First-principles data

Within the study of adsorption in HSE06 (starting from r2SCAN's structures), Al2Ca3O6(001) (No. 139) is found to have an E_ads(F) from HSE06 of 1.61 eV. Within the study of adsorption in HSE06 (starting from r2SCAN's structures), GaScO3(100) (No. 12) is found to have an E_ads(F) from HSE06 of 2.32 eV. Within the study of adsorption in HSE06 (starting from r2SCAN's structures), ZrBe2Ba2O6(001) (No. 12) is found to have an E_ads(F) from HSE06 of 1.25 eV. Within the study of adsorption in HSE06 (starting from r2SCAN's structures), orthorhombic Mo3Cr2O12(100) (No. 60) (slab: large) is found to have an E_ads(F) from HSE06 of 1.25 eV. The (0001) surface of CdHfO3 (R-3) was studied in the study of adsorption in HSE06 (starting from r2SCAN's structures), where its E_ads(F) from HSE06 equals 2.36 eV. Within the study of adsorption in HSE06 (starting from r2SCAN's structures), the (100) surface of ScInAl2O6 (P2/m) is found to have an E_ads(F) from HSE06 of 1.77 eV.